Simulation summary

With PBEsol, we obtain for a 2D sheet of InGaSe2 a mean in-plane Young's modulus of the sheet of 58.80 N/m.
Calculations on a 2D sheet of aluminum nitride (AlN) with PET-OMAD-S (machine-learned potential) yield a mean in-plane Young's modulus of the sheet of 104.6 N/m.
With MACE-MPA-0 (machine-learned potential), we obtain for a sheet of Cd2SSe a mean in-plane Young's modulus of the sheet of 50.92 N/m.
Calculations on a 2D sheet of ZrSeTe with PBE (remark: doubtful: differences from other cells or methods may come from unequal k-meshes, smearings or other settings) yield a mean in-plane Young's modulus of the sheet of 45.61 N/m.
With PBE, we obtain for a 2D sheet of WMoSe4 a mean in-plane Young's modulus of the sheet of 109.5 N/m.
With r²SCAN, we obtain for a 2D sheet of tungsten ditelluride (WTe2) a mean in-plane Young's modulus of the sheet of 92.09 N/m.
Calculations on a 2D sheet of molybdenum disulfide (MoS2) with r²SCAN yield a mean in-plane Young's modulus of the sheet of 130.6 N/m.
Calculations on a 2D sheet of gallium(II) sulfide (GaS) with PBE yield a mean in-plane Young's modulus of the sheet of 76.49 N/m.
Calculations on a sheet of YTeI with PET-OMat-S (machine-learned potential) yield a mean in-plane Young's modulus of the sheet of 26.52 N/m.
Calculations on a 2D sheet of HfSnS4 with optB88-vdW yield a mean in-plane Young's modulus of the sheet of 64.40 N/m.
With PBE, we obtain for a 2D sheet of WSeTe a mean in-plane Young's modulus of the sheet of 100.5 N/m.
With PET-OMat-S (machine-learned potential), we obtain for a 2D sheet of AlBN2 a mean in-plane Young's modulus of the sheet of 145.1 N/m.
Calculations on a sheet of MoTe2 with PBE yield a mean in-plane Young's modulus of the sheet of 78.25 N/m.
Calculations on a 2D sheet of tin telluride (SnTe) with LDA yield a mean in-plane Young's modulus of the sheet of 53.73 N/m.
Calculations on a 2D sheet of ZrSnS4 with PET-OMat-S (machine-learned potential) yield a mean in-plane Young's modulus of the sheet of 57.30 N/m.
With PBE, we obtain for a 2D sheet of SnSSe a mean in-plane Young's modulus of the sheet of 59.85 N/m.